DFT results

compound, symmetry, case, theory, remark, ²⁹Si isotropic hyperfine coupling constant [MHz], anisotropic HF interaction constant b for ²⁹Si (defined by A∥ = a + 2b) [MHz]
diamond cubic elemental silicon, Fd3̄m, "hydrogen at an interstitial site next to gold on a lattice site (Hᵢ–Au_Si), charge 0, spin 1, about Cs symmetry, nucleus: Si with 4 Si at 2.36 to 2.37 Å, 6.01 Å from the atom with the most spin, mean of 2 alike", HSE06 hybrid DFT, the ground state is unsure; the isotropic part lacks core polarization, -10.6, -2.23